DFT results

formula	symmetry	case	theory	remark	result
amorphous In-Ga oxide (In:Ga = 1:5)	-	Ga atom (bonded to 4 O; 3.98 Å from the defect) at an O vacancy (charge +2; the missing O was bonded to 3 Ga; nearest metals Ga at 2.2 Å, Ga at 2.6 Å, Ga at 2.9 Å, Ga at 3.1 Å and Ga at 3.1 Å)	DFT (r2SCAN)	such values missed their lab check; a learned potential made the glass	quadrupole coupling C_Q of ⁷¹Ga -17.4 MHz; field-gradient asymmetry η 0.77
hexagonal La2O3	P-3m1	Mn on La's site, charge +2, spin 1, about C3v symmetry, nucleus: O with 1 Mn at 1.73 Å and 3 La at 2.46 Å, 1.73 Å from the atom with the most spin	r2SCAN on HSE06 geometries	in a test radical the isotropic part was over 25% off the all-electron value	isotropic ¹⁷O hyperfine coupling a -5.92 MHz; axial ¹⁷O hyperfine coupling b (A∥ = a + 2b) 6.16 MHz
α-Al₂O₃	R3̄c	C replacing O paired with Ga replacing Al, charge +1, spin 1/2, about C1 symmetry, nucleus: O with 3 Al at 1.81 to 1.98 Å and 1 Ga at 2.08 Å, 2.56 Å from the atom with the most spin	DD-PBE0 on HSE06 geometries	this charge is never the stable one	isotropic ¹⁷O hyperfine coupling a -20.7 MHz; axial ¹⁷O hyperfine coupling b (A∥ = a + 2b) -10.0 MHz; quadrupole coupling eQVzz/h of ¹⁷O 2.61 MHz; net spin on the atom (in its Voronoi cell) 0.056 electrons
(111)-oriented bixbyite In₂O₃ with a bare surface	-	Cl atom (bonded to 2 In of the surface) of reacted ZrCl4 (split into Cl3Zr (on In and O) and Cl (on In)), areal coverage of 0.56 per square nanometer	r2SCAN+rVV10	other products may be lower	shortest bond length Cl-In (to the surface) 2.67 Å; longest bond length Cl-In (to the surface) 2.82 Å; height above the adsorbate-free surface's top heavy atom 0.8 Å
amorphous In-Ga-Zn oxide (In:Ga:Zn = 2:1:1)	-	O atom (bonded to 3 In and 1 Zn; to 3 In without the defect; 2.57 Å from the defect) at an O vacancy with one H 2.6 Å away (charge -1; as H on metal; the missing O was bonded to 1 In, 1 Ga and 2 Zn; the metals nearest to the vacant site are Ga at 1.6 Å, In at 1.7 Å, Zn at 2.2 Å, Zn at 2.3 Å and Zn at 3.6 Å)	LAK on r2SCAN geometries	such values missed their lab check; a learned potential made the glass; metals trap two of the electrons, and in HSE06 such forms are almost never as stable as charge +1	quadrupole coupling C_Q of ¹⁷O 3.80 MHz
clean (111) surface of copper	-	C atom (bonded to 3 H and C; one of 2 alike) of intact adsorbed HNEt2, areal coverage of 1.14 per square nanometer	PBEsol ΔSCF on r2SCAN+rVV10 geometries	not checked against measurements; the hole is probably overscreened in this small cell	core-level C 1s binding-energy shift (relative to C bonded to 3 H and C in gaseous HNEt2, after adding the adsorbate-free surface's work function) -0.79 eV
SiCl₂I₂* → SiCl₂I* + I* on Co/Si-terminated CoSi₂(110)	-	-	harmonic transition-state theory on r2SCAN+rVV10//rev-vdW-DF2	the same calculation in rev-vdW-DF2 missed its lab check on barriers	log10 of the forward rate constant in s⁻¹ (200 °C) 9.4; log10 of the forward rate constant in s⁻¹ (300 °C) 10.0; log10 of the forward rate constant in s⁻¹ (400 °C) 10.5; log10 of the backward rate constant in s⁻¹ (300 °C, per site at unit coverages) -5.4; log10 of the reaction probability per collision from the gas (300 °C) 0.0
Nb substituting for one Pt atom at a depth of 1.0 Å in Si-terminated PtSi(011)	-	axis convention b < a < c	rev-vdW-DF2	this method missed its lab check on pure metals	substitution energy (Nb taken from solid Nb, Pt returned to solid Pt) 1.18 eV; segregation energy (from the like site 4.0 Å deep, negative if this site is favored) 0.38 eV